DFT results

vdW-DF-cx gives the Ti-Cu-Sn compound TiCu2Sn (P4/mmm) an electronic DOS in a window of about ±0.2 eV centered on the Fermi energy of 0.722 states/eV per atom and an average electron speed at the Fermi level of 3.290 10⁵ m/s. DFT-PBEsol predicts that the Ca-Pd-Li compound Ca2Pd2Li (Immm) has an electronic DOS in a window of about ±0.2 eV centered on the Fermi energy of 0.383 states/eV per atom, a Voigt–Reuss–Hill shear modulus of 24.65 GPa, a Young's modulus E in the Hill approximation of 64.32 GPa, an orientationally averaged unscreened plasma frequency of 4.917 eV, a directionally averaged resistivity–mean free path product of 14.94 10⁻¹⁶ Ω m² and a Poisson's ratio ν_H in the Hill approximation of 0.304. DFT-HSE06 predicts that the La-Gd-In compound LaGd2In (P4/mmm) (remark: not the ground state) has an electronic DOS in a window of about ±0.2 eV centered on the Fermi energy of 0.646 states/eV per atom, an electron spin polarization in an energy window around E_F of -2.06 % and a largest atomic spin magnetic moment of 7.276 μB. r²SCAN+SOC predicts that TiNbO4 (Cmmm) has an electronic DOS in a window of about ±0.2 eV centered on the Fermi energy of 0.566 states/eV per atom. DFT-HSE06 predicts that titanium gallium nitride (Ti7GaN2) (Fm-3m) has an electronic DOS in a window of about ±0.2 eV centered on the Fermi energy of 0.863 states/eV per atom. r²SCAN+rVV10 gives hafnium titanium nitride (Hf2Ti2N3) (I4/mmm) an electronic DOS in a window of about ±0.2 eV centered on the Fermi energy of 0.546 states/eV per atom. DFT-PBEsol gives the Cd-Ag compound Cd5Ag (P4/mmm) an electronic DOS in a window of about ±0.2 eV centered on the Fermi energy of 0.378 states/eV per atom, an orientationally averaged unscreened plasma frequency of 9.354 eV, a basal-plane Drude plasma energy ħω_p of 9.438 eV, a ħω_p,c of 9.182 eV, a directionally averaged resistivity–mean free path product of 7.931 10⁻¹⁶ Ω m² and an in-plane ρλ product of 7.781 10⁻¹⁶ Ω m². DFT (LDA) predicts that the La-Ga-Al compound LaGaAl (P-6m2) has an electronic DOS in a window of about ±0.2 eV centered on the Fermi energy of 0.608 states/eV per atom, an average electron speed at the Fermi level of 4.347 10⁵ m/s, a Voigt–Reuss–Hill shear modulus of 55.60 GPa, a Young's modulus E in the Hill approximation of 133.2 GPa, a c11 of 164.7 GPa and a c12 of 41.59 GPa. HISS predicts that the Pt-Au compound PtAu3 (C2/m) has an electronic DOS in a window of about ±0.2 eV centered on the Fermi energy of 0.270 states/eV per atom and an average electron speed at the Fermi level of 10.55 10⁵ m/s. SCAN+rVV10 predicts that In3B2P4Sb (R3m) has an electronic DOS in a window of about ±0.2 eV centered on the Fermi energy of 0.212 states/eV per atom. DFT-r2SCAN gives the Al-Hf-Zn compound AlHfZn (I4mm) an electronic DOS in a window of about ±0.2 eV centered on the Fermi energy of 0.484 states/eV per atom, an average electron speed at the Fermi level of 5.446 10⁵ m/s, an orientationally averaged unscreened plasma frequency of 5.128 eV, a basal-plane Drude plasma energy ħω_p of 5.796 eV, a ħω_p,c of 3.418 eV and a directionally averaged resistivity–mean free path product of 11.90 10⁻¹⁶ Ω m². DFT-HSE06 predicts that Y2HfInN (P4/mmm) has an electronic DOS in a window of about ±0.2 eV centered on the Fermi energy of 0.597 states/eV per atom. r²SCAN+rVV10 predicts that LaPdMnGe2 (I-4m2) (-1% biaxial strain in the (110) plane) has an electronic DOS in a window of about ±0.2 eV centered on the Fermi energy of 0.313 states/eV per atom, an electron spin polarization in an energy window around E_F of 13.57 %, a largest atomic spin magnetic moment of 3.932 μB, an elastic strain energy of 2.144 meV atom⁻¹ and an average in-plane stress (σ_xx + σ_yy)/2 (tensile > 0) of -1.803 GPa. DFT-PBEsol gives the Sc-Hf-Ir compound ScHfIr2 (Fm-3m) an electronic DOS in a window of about ±0.2 eV centered on the Fermi energy of 0.772 states/eV per atom, an average electron speed at the Fermi level of 5.016 10⁵ m/s, an orientationally averaged unscreened plasma frequency of 6.224 eV and a directionally averaged resistivity–mean free path product of 7.537 10⁻¹⁶ Ω m². DFT-PBEsol gives barium germanide (BaGe2) (I41/amd) (cell parameters taken from BaSi2) an electronic DOS in a window of about ±0.2 eV centered on the Fermi energy of 0.317 states/eV per atom, a directionally averaged resistivity–mean free path product of 30.10 10⁻¹⁶ Ω m² and an in-plane ρλ product of 26.75 10⁻¹⁶ Ω m². optPBE-vdW predicts that tantalum molybdenum carbide (Ta2Mo2C3) (R3m) has an electronic DOS in a window of about ±0.2 eV centered on the Fermi energy of 0.481 states/eV per atom.